Calculated properties

compound, symmetry, method, volume [Å³ per atom]
Nb2Ta3Si5, "Immm, #71", PET-MAD-S 1.6 (machine-learned potential), 16.7